Computed values

Compound; Space group; Functional; Result
D022 TaNi3; -; r²SCAN; "ρ_a(300 K) 8.9 μΩ cm; electrical resistivity along the c axis at room temperature 12 μΩ cm"
Ag3O; P-31m; r²SCAN; "ρ_a(300 K) 67 μΩ cm; electrical resistivity along the c axis at room temperature 42 μΩ cm"
Ba3Al2Sn2; Immm, no. 71; PBEsol + spin-orbit coupling; "ρ_a(300 K) 45 μΩ cm; b-axis resistivity at room temperature 100 μΩ cm; electrical resistivity along the c axis at room temperature 680 μΩ cm"
NiIr8; I4/mmm, no. 139; r²SCAN; "ρ_a(300 K) 16 μΩ cm; electrical resistivity along the c axis at room temperature 14 μΩ cm"
Rh2CuB; Cmcm; r²SCAN; "ρ_a(300 K) 9.3 μΩ cm; b-axis resistivity at room temperature 23 μΩ cm; electrical resistivity along the c axis at room temperature 14 μΩ cm"
Ta4NbW; P4/mmm, no. 123; PBEsol + spin-orbit coupling; "ρ_a(300 K) 13 μΩ cm; electrical resistivity along the c axis at room temperature 23 μΩ cm"
MgAg4Al; Amm2; r²SCAN; "ρ_a(300 K) 6.4 μΩ cm; b-axis resistivity at room temperature 5.2 μΩ cm; electrical resistivity along the c axis at room temperature 6.8 μΩ cm"
SrRhGe3; I4mm, no. 107; r²SCAN; "ρ_a(300 K) 31 μΩ cm; electrical resistivity along the c axis at room temperature 23 μΩ cm"
Nb3AlC2; P63/mmc; r²SCAN; "ρ_a(300 K) 50 μΩ cm; electrical resistivity along the c axis at room temperature 84 μΩ cm"
ZrFePd6; P4/mmm, no. 123; GGA-PBEsol; "ρ_a(300 K) 8.9 μΩ cm; electrical resistivity along the c axis at room temperature 21 μΩ cm"
RuRh2Ga3; P4/mmm, no. 123; r²SCAN; "ρ_a(300 K) 9.2 μΩ cm; electrical resistivity along the c axis at room temperature 8.4 μΩ cm"
ThAu2Al2; P4/nmm, no. 129; r²SCAN; "ρ_a(300 K) 16 μΩ cm; electrical resistivity along the c axis at room temperature 32 μΩ cm"
NiAs-type RhBi; P63/mmc; PBEsol + spin-orbit coupling; "ρ_a(300 K) 28 μΩ cm; electrical resistivity along the c axis at room temperature 43 μΩ cm"
SmCo2In; Pmma, no. 51; GGA-PBEsol; "ρ_a(300 K) 160 μΩ cm; electrical resistivity along the c axis at room temperature 280 μΩ cm"
WNiP2; P63/mmc, no. 194; r²SCAN; "ρ_a(300 K) 24 μΩ cm; electrical resistivity along the c axis at room temperature 21 μΩ cm"
YRhZn; Pnma, no. 62; r²SCAN; "ρ_a(300 K) 28 μΩ cm; b-axis resistivity at room temperature 22 μΩ cm; electrical resistivity along the c axis at room temperature 52 μΩ cm"
Fe2Co; Cmmm, no. 65; GGA-PBEsol; "ρ_a(300 K) 3.3 μΩ cm; b-axis resistivity at room temperature 3.4 μΩ cm; electrical resistivity along the c axis at room temperature 3.1 μΩ cm"
Sr2Pb3; P4/mbm, no. 127; PBEsol + spin-orbit coupling; "ρ_a(300 K) 82 μΩ cm; electrical resistivity along the c axis at room temperature 94 μΩ cm"
Hf6PtAl2; P-62m, no. 189; PBEsol + spin-orbit coupling; "ρ_a(300 K) 220 μΩ cm; electrical resistivity along the c axis at room temperature 49 μΩ cm"
Li2AgSn2; I41/amd; PBEsol + spin-orbit coupling; "ρ_a(300 K) 15 μΩ cm; electrical resistivity along the c axis at room temperature 23 μΩ cm"
NdNiC2; Amm2, no. 38; r²SCAN; "ρ_a(300 K) 40 μΩ cm; b-axis resistivity at room temperature 84 μΩ cm; electrical resistivity along the c axis at room temperature 110 μΩ cm"
ScGa2; Imma, no. 74; r²SCAN; "ρ_a(300 K) 31 μΩ cm; b-axis resistivity at room temperature 21 μΩ cm; electrical resistivity along the c axis at room temperature 29 μΩ cm"
ZrGeSb; P4/nmm; r²SCAN; "ρ_a(300 K) 17 μΩ cm; electrical resistivity along the c axis at room temperature 75 μΩ cm"
ThIrSi3; I4mm, no. 107; r²SCAN; "ρ_a(300 K) 34 μΩ cm; electrical resistivity along the c axis at room temperature 68 μΩ cm"